Calculated properties

1. amorphous InGaZnO4 of low density (5.24 g/cm³), Ga atom (neighbours O at 1.84, 1.85 and 1.94 Å; H at 1.58 Å; nearest metal Ga at 3.02 Å; 1.58 Å from the defect) at an O vacancy holding one H (charge -1; as H on metal; the missing O was bonded to 2 Ga and 1 Zn; nearest metals Ga at 1.8 Å, Zn at 2.0 Å, Ga at 2.8 Å, Zn at 3.1 Å and Zn at 3.6 Å): r2SCAN (remark: such values missed their lab check; a learned potential made the glass; it may ionize in a larger cell; metals trap two of the electrons, and in HSE06 such forms are almost never as stable as charge +1; the sign means little, as η is near 1) ⁷¹Ga quadrupolar coupling constant C_Q 18.6 MHz, asymmetry parameter of the nuclear quadrupole interaction 0.99
2. CuAl2 [I4/mcm], Pt on Cu's site: r2SCAN + defect scattering theory (remark: not checked against measurements) direction-averaged residual resistivity per atomic percent in the dilute limit 2.22 μΩ cm per at.%, specific residual resistivity along the a axis (dilute limit) 2.24 μΩ cm per at.%, dilute-limit defect resistivity per at.% for current along c 2.18 μΩ cm per at.%
3. AlAs (aluminum arsenide), missing As atom (v_As), ground-state configuration in each charge state: DD-r2SCAN (remark: not checked against measurements) (+1/-1) thermodynamic transition level above the valence band edge 1.42 eV, shift per unit pressure of the (+1/-1) defect level measured from the valence band edge, E_T − E_V -40 meV/GPa, pressure coefficient of E_C − ε(+1/-1) 22 meV/GPa
4. gas-phase dissociative ionization e⁻ + MoCpH(CO)3 → MoCpH(CO)2 + CO⁺ + 2 e⁻: r2SCAN-D4//ωB97X-D3(BJ) (remark: not checked against measurements; a ground state's spin is unsure) thermochemical threshold at 0 K 16.24 eV
5. MgO (magnesium oxide), Ni replacing Mg (Ni_Mg), neutral charge state, spin magnetic moment 2 μ_B: r2SCAN Ni–O distance to the 6 nearest O neighbors 2.11 Å, Ni–O stretching force constant for the 6 nearest O neighbors 2.3 eV/Å²
6. Ru(0001) (clean surface), reaction SiH3(NiPr2) → SiH2(NiPr2)* + H* (SiH3(NiPr2) = (diisopropylamino)silane), 1.01 nm² surface unit cell, gas-phase pressure of 10 Pa: transition-state theory on rev-vdW-DF2//r2SCAN+rVV10 (remark: this method missed its lab check on sticking probabilities; a lower, reacted state exists; an upper limit; no saddle was found; other bonds change too) log₁₀ of the net reaction rate per surface site (s⁻¹) at 150 °C, side reactions ignored 4.3, log₁₀ of the net reaction rate per surface site (s⁻¹) at 250 °C, side reactions ignored 4.3, log₁₀ of the net reaction rate per surface site (s⁻¹) at 350 °C, side reactions ignored 4.3, log₁₀ of the net reaction rate per surface site (s⁻¹) at 450 °C, side reactions ignored 4.2
7. La/W co-substituted HfO2 (monoclinic, P21/c) with cation fractions of 6.25% and 3.12%, respectively, unstressed, disorder represented by a single Hf29La2WO64 quasirandom cell: LDA (remark: not checked against measurements) total energy relative to the ferroelectric orthorhombic phase (Pca21) -26.7 meV per formula unit
8. the gas-phase dissociative electron attachment e⁻ + POBr → PBr⁻ + O: r2SCAN-D4//ωB97X-D3(BJ) (remark: not checked against measurements) thermochemical threshold at 0 K 5.19 eV
9. cyclo[CH2CH2CH2CHCH] in the adsorbed state on the (210) facet of TiSi terminated by silicon (Miller indices for b < c < a): r2SCAN+rVV10//rev-vdW-DF2 (remark: the same calculation in rev-vdW-DF2 missed its lab check) adsorption energy E_ads (negative = bound) -0.89 eV, ΔE_f [CH4(g)/H2(g) reference] 4.54 eV
10. single-silanol-terminated (101) surface of α-cristobalite SiO2 with a hydroxyl density of 4.9 nm⁻², etch step (*O)2(*S)SiF + HF(g) + H2O(g) → (*O)2SiF2 + *SH + H2O(g) (HF breaking the Si-S back bond, with H2O as the proton's relay; S in place of one of the site's O neighbours), supercell cross-section 1.63 nm²: r2SCAN+rVV10 (remark: charges from the smooth valence density) transition-state Bader charge q of the reacting silicon atom 3.20 e, transition-state Bader charge q of the reacting sulfur atom -1.12 e, transition-state Bader charge q of the reacting fluorine atom -0.85 e, transition-state Bader charge q of the reacting oxygen atom -1.22 e
11. rutile-structured TiO2 with 1 indium substituted for titanium and 1 interstitially incorporated lithium per 8 formula units, energetically most favorable arrangement found, stress-free (P1), referred to the ideal rutile cell with a ≤ b: PBEsol (remark: the same calculation in r2SCAN+rVV10 missed its lab check; functionals disagree on how polar it is; the cell is polar, so this may be a frozen ferroelectric's response; undoped rutile TiO2 comes out much too soft) frequency of the soft mode polarized along a 62 cm-1, wavenumber of the soft transverse optical phonon polarised along b 62 cm-1, soft-mode wavenumber along c 112 cm-1, relative weight of the soft mode in the phonon part of the permittivity (E ∥ a) 0.19, relative weight of the soft mode in the phonon part of the permittivity (E ∥ b) 0.16, ratio of the soft-mode dielectric strength to the ionic permittivity along c 0.25
12. an antiparallel bilayer of MgCl2 on H-MoTe2 midway between AbA BaC and AbA CbA stacking, sites lettered from the bottom, anions in capitals, strained to a common lattice: rev-vdW-DF2 (remark: not checked against measurements) electrostatic potential difference (vacuum above minus vacuum below) 163.6 mV
13. Ir (iridium) [Fm-3m], one iodine atom captured by a single vacancy, I coordinated by 12 Ir: r2SCAN partial charge on iodine from Bader analysis 0.55 e, QTAIM atomic basin volume of I 15.6 Å3
14. magnesium-doped wurtzite ZnO (66.7% of cation sites), (0001) thin film under -2% biaxial strain, one quasirandom Mg32Zn16O48 supercell, monodomain state: PBEsol (remark: not checked against measurements) e33 piezoelectric coefficient 1.25 C/m2, e31 piezoelectric coefficient -0.71 C/m2, e15 piezoelectric coefficient -0.54 C/m2, effective piezoelectric stress coefficient e31,f of a clamped film -1.31 C/m2
15. CoSi2(111) (bare, Si-Co-Si termination), Cl atom (bonded to Si and Co of the surface) of reacted SiH3Cl (split into SiH3 (on Co and Si) and Cl (on Co and Si)), θ = 0.91 nm⁻²: PBEsol ΔSCF on r2SCAN+rVV10 geometries (remark: its lab check passed, but had no case like this; other products may be lower) Fermi-referenced Cl 2p3/2 XPS binding energy calibrated to a single measured peak 198.88 eV
16. clean (001)-oriented C54 TiSi2 surface, C atom (bonded to 2 O and C, and to Si of the surface) of intact adsorbed EtCOOH, θ = 0.64 nm⁻²: PBEsol ΔSCF on r2SCAN+rVV10 geometries (remark: its lab check passed, but had no case like this; the thin slab distorts; the surface is metastable, as it has a lower form; a bond of the surface opens) Fermi-referenced C 1s XPS binding energy calibrated to a single measured peak 287.27 eV
17. polar orthorhombic hafnium oxide [Pca21], As replacing O (As_O), lattice site of multiplicity 4 and Wyckoff letter a, bonded to 3 Hf and 1 O, bond lengths averaging 2.21 Å: HSE06 (remark: a further charge may be stable; not checked against measurements) highest stable charge q 5 e, lower end of the stable charge-state range -1 e
18. CH3N(CH3)CHCH(CH3)O/NiSi2(111) (Si-terminated): rev-vdW-DF2 d_min(O–Si), adsorbate O to surface Si 1.67 Å, d_min(C–Si), adsorbate C to surface Si 2.05 Å, r_max(C–C), adsorbate-internal bonds 1.57 Å, d_C–O of the adsorbed species 1.44 Å, max. C-N bond length (adsorbate) 1.45 Å
19. the gas-phase dissociative ionization e⁻ + CuCl(PMe3) → CuCl⁺ + PMe3 + 2 e⁻: r2SCAN-D4//ωB97X-D3(BJ) (remark: not checked against measurements) thermochemical threshold at 0 K 12.44 eV
20. V_O with NH added, near the amorphous HfO2/amorphous InGa3Zn2O8 interface, at a depth of 0.2 Å in amorphous HfO2 from interface 1: HSE06 (remark: one site in one model; shallow levels aren't counted; the passivant doesn't stay bonded at the defect; includes a wider rearrangement of the stack) preferred charge state for a Fermi level at the valence band top of amorphous InGa3Zn2O8 4 e, thermodynamically stable charge state for E_F at the a-InGa3Zn2O8 CBM 0.00 e
21. α-Al2O3(0001), hydroxylated, 15.3 bridging OH groups/nm², reaction O-H* + O-ZnEt* → (O)2Zn* + C2H6 (later ligand exchange; following O-H* + ZnEt2 → O-ZnEt* + C2H6; the grafted Zn is bonded to one O and two OH of the surface), periodic surface cell, 1.37 nm²: HSE06-D3(BJ)//r2SCAN+rVV10 (remark: r2SCAN+rVV10 missed its lab check on barriers) energy barrier 1.38 eV, E_a,rev (from adsorbed products) 1.28 eV
22. gas-phase reaction MgCp(vinyl) → MgCp + vinyl: a collision-limit estimate on r2SCAN-D4//PBE0-D3(BJ) (remark: not checked against measurements) maximum possible log10 k∞ at 200 °C, k∞ in s⁻¹ -12.6, maximum possible log10 k∞ at 300 °C, k∞ in s⁻¹ -7.3, maximum possible log10 k∞ at 400 °C, k∞ in s⁻¹ -3.6
23. CsCl-type NiAl(110) under a thin melt-quenched SiOCH layer, layer of 61 atoms per nm², mean of 2 samples, 93 Å² surface cell: r2SCAN (remark: not checked against measurements; a learned potential made the layer) k∥-conserving fraction of electron reflection 0.32, interband reflection probability of electrons 0.14
24. ScAl7N8 [Cm], interstitial Cr, an ordered alloy, in the growth that favours it most, with chemical potentials relative to the elements of 0 eV for Cr: r2SCAN with HSE06 band edges (remark: a lower state may be missing; not checked against measurements) formation energy in the +1 charge state with the Fermi level at the valence band maximum 2.69 eV, formation energy in the 0 charge state with the Fermi level at the valence band maximum 6.88 eV, formation energy in the -3 charge state with the Fermi level at the valence band maximum 22.84 eV